Calculations on wurtzite BeTe (P63mc) (-1.2% biaxial strain in the (0001) plane) with DFT (PBEsol) yield a strain energy Es of 3.336 meV atom⁻¹ and an average in-plane stress (tensile positive) of -1.873 GPa.
With DFT-LDA, we obtain for Mg2HgZnTe4 (Pmm2) (+0.8% biaxial strain in the (100) plane) a strain energy Es of 0.948 meV atom⁻¹ and an average in-plane stress (tensile positive) of 0.607 GPa.